## Mn-Ni compound MnNi5 [No. 187]
PBEsol results
V/N: 10 Å³ per atom

## Hf4ZnGaC2 [P-6m2]
PBEsol results
V/N: 16 Å³ per atom